When Bi2Ta3S6 (P63/mcm) is calculated with r2SCAN+rVV10, from the Fermi surface, the mean free-carrier plasma frequency ωpl is 2.51 eV.
We ran r2SCAN+rVV10 on NbMoTe4 (P-6m2) and found that its V/N is 26.9 A^3/atom.
When the (0001) surface plane of silver subfluoride (Ag2F) is calculated with r2SCAN meta-GGA, the E_vac − EF is 6.62 eV.
We ran r2SCAN meta-GGA on a (021)-oriented BaAg3Al5 surface (Cmcm) and found that its E_vac − EF is 3.37 eV.
We ran HSE06 hybrid DFT on delta-Lu6UO12 and found that its calculated energy gap is 3.84 eV.
When In4GeS4 (Pa-3) is calculated with r2SCAN+rVV10, the maximum directional lattice thermal conductivity at 300 K from the Boltzmann transport equation with r2SCAN is 3.90 W/m-K.
When Nd3CuGeS7 (P63) is calculated with r2SCAN meta-GGA (remark: 4f levels left out), the calculated energy gap is 1.94 eV.
We ran Boltzmann equation in r2SCAN on HgTeO4 (C2/c) (temperature: 300) (remark: relaxed again to a b axis 17% shorter than its try's) and found that its directionally averaged lattice thermal conductivity κL at 300 K from the r2SCAN phonon BTE is 6.27 W/m-K, its smallest principal value of the lattice thermal conductivity tensor at 300 K calculated with the r²SCAN functional is 1.08 W/m-K, its max/min LTC anisotropy at 300 K (DFT-r2SCAN + BTE) is 13.13, its mean relative phonon linewidth at 300 K (BTE, r2SCAN) is 1.40 % and its off-diagonal fraction κOD/κL at 300 K (BTE, r2SCAN) is 2.77 %.